{"formula": "Ca₁₃Pt₂", "sg": "P1̄", "xc": "r2SCAN", "states at the Fermi level per eV per atom of its element (Ca 3d)": 0.64, "states at the Fermi level per eV per atom of its element (Pt 5d)": 0.041}
{"formula": "MgMn2AuN", "sg": "P4/mmm", "xc": "r2SCAN", "resistivity times mean free path along worst axis [×10⁻¹⁶ Ω m²]": 13.0}
{"formula": "RhPt₆Ag", "sg": "P4/mmm", "xc": "r2SCAN", "shear modulus [GPa]": 78.5, "Young's modulus [GPa]": 212, "Poisson ratio": 0.35, "density [g/cm³]": 18.7, "hydrostatic bulk modulus [GPa]": 237, "universal anisotropy index": 0.37}
{"formula": "ScTeI", "sg": "Pmmn", "xc": "r2SCAN+rVV10", "band centre from the valence band top (filled shells, I 5p) [eV]": -2.62}
{"formula": "K₂TlRuBr₆", "sg": "P1̄", "xc": "HSE06", "calculated band gap [eV]": 1.80}
{"formula": "ZrRuIrZn", "sg": "Pmmm", "xc": "r2SCAN", "elastic constant (C44) [GPa]": 105, "elastic constant (C55) [GPa]": 113, "elastic constant (C66) [GPa]": 93.0}
{"formula": "Fr₂AuO₂", "sg": "I4/mmm", "xc": "r2SCAN+rVV10", "sizes of spin moments (with spin-orbit coupling, Au) [μB]": 0.22, "sizes of spin moments (with spin-orbit coupling, O) [μB]": 0.33, "net spin moment (with spin-orbit coupling) [μB per formula unit]": 0.98}
{"formula": "Ba₄TaAs₄", "sg": "P4₂/nmc", "xc": "r2SCAN+rVV10", "net magnetic moment [μB/atom]": 0.11}
{"formula": "Sc₄TiCu₅", "sg": "P4/mmm", "xc": "r2SCAN", "interband ε2 (0.5 eV)": 102, "interband ε2 (0.75 eV)": 35, "interband ε2 (1 eV)": 15, "interband ε2 (1.25 eV)": 9.0, "interband ε2 (1.5 eV)": 8.0, "interband ε2 (2 eV)": 8.0}
{"formula": "Co₃Cr₃Sb₂O₁₆", "sg": "P1", "xc": "r2SCAN+U", "electrons per atom (filled shells, Co 3d)": 7.1, "band centre from the valence band top (filled shells, Co 3d) [eV]": -2.79, "electrons per atom (filled shells, Cr 3d)": 3.9, "band centre from the valence band top (filled shells, Cr 3d) [eV]": -3.10, "electrons per atom (filled shells, Sb 5s)": 0.7, "band centre from the valence band top (filled shells, Sb 5s) [eV]": -8.61}
{"formula": "LiTlTeS3", "sg": "Cmcm", "xc": "r2SCAN", "reflectance (450 nm) [%]": 46, "reflectance (550 nm) [%]": 43, "reflectance (633 nm) [%]": 39, "reflectance (650 nm) [%]": 38}
{"formula": "La₇Pt₅", "sg": "C2/m", "xc": "r2SCAN", "wavelength (dip in reflectance) [nm]": 420, "reflectance (dip in reflectance) [%]": 24}
{"formula": "ordered Zn₂Ga₀.₅Al₀.₅", "sg": "F4̄3m", "xc": "r2SCAN", "mean Bader charge (Zn) [e]": -0.11, "mean Bader charge (Ga) [e]": -0.06, "mean Bader charge (Al) [e]": 0.49}
{"formula": "Ce8Gd2O19", "sg": "P-4m2", "xc": "r2SCAN", "volume [Å³/atom]": 13.9}
{"formula": "SrMn₂P₂", "sg": "I4/mmm", "xc": "r2SCAN + SOC", "magnetic anisotropy constant [MJ/m³]": 0.43, "magnetic anisotropy energy [meV per magnetic atom]": 0.13}
{"formula": "Rb2LiMoF6", "sg": "Fm-3m", "xc": "r2SCAN+U", "mean Bader charge (Rb) [e]": 0.90, "mean Bader charge (Li) [e]": 0.93, "mean Bader charge (Mo) [e]": 2.13, "mean Bader charge (F) [e]": -0.81}
{"formula": "LaCo₂Al₂B", "sg": "P4/mmm", "xc": "r2SCAN", "field gradient Vzz (La) [×10²¹ V/m²]": -8.58, "field gradient's asymmetry (La)": 0.00, "quadrupole coupling size (La) [MHz]": 42.7, "highest NQR line (La) [MHz]": 9.16, "field gradient Vzz (Co) [×10²¹ V/m²]": -3.05, "field gradient's asymmetry (Co)": 0.37}
{"formula": "Ni₂CoS₄", "sg": "Imma", "xc": "r2SCAN", "calculated band gap [eV]": 0.00, "expt.": "Ni2CoS4 (spinel, Fd-3m): band gap 0 eV (metallic, no gap)"}
{"formula": "Li2AgBiBr6", "sg": "C2", "xc": "r2SCAN+rVV10", "hole mass (at 8° from [101]) [m_e]": 1.9, "hole mass (along b) [m_e]": 2.1, "hole mass (at 8° from [10−1]) [m_e]": 5.3}
{"formula": "ScMgAgIn", "sg": "F4̄3m", "xc": "r2SCAN", "electrons per atom (filled shells, Sc 3d)": 2.0, "band centre from the Fermi level (filled shells, Sc 3d) [eV]": -1.83, "electrons per atom (filled shells, Ag 4d)": 9.8, "band centre from the Fermi level (filled shells, Ag 4d) [eV]": -5.35, "electrons per atom (filled shells, In 5s)": 1.4, "band centre from the Fermi level (filled shells, In 5s) [eV]": -6.17}
{"formula": "Ti₂PdAl", "sg": "Cmmm", "xc": "r2SCAN", "nearest neighbours (Pd–Al) [Å]": 2.77, "nearest neighbours (Ti–Ti) [Å]": 2.77}
{"formula": "MgRu₂B₂", "sg": "P4/mbm", "xc": "r2SCAN", "absorption of a small sphere in water (400 to 700 nm) [μm²/μm³]": 17, "absorption of a small sphere in water (700 to 1350 nm) [μm²/μm³]": 4.1}
{"formula": "Ba7Zr(BO3)6", "sg": "R-3", "xc": "HSE06", "calculated band gap [eV]": 5.74}
{"formula": "Cs₂AgBiCl₆ double perovskite", "sg": "Fm3̄m", "xc": "r2SCAN + SOC", "valence spin splitting [meV]": 0.00, "valence spin splitting coefficient α [eV Å]": 0.00, "conduction spin splitting [meV]": 0.00, "conduction spin splitting coefficient α [eV Å]": 0.00}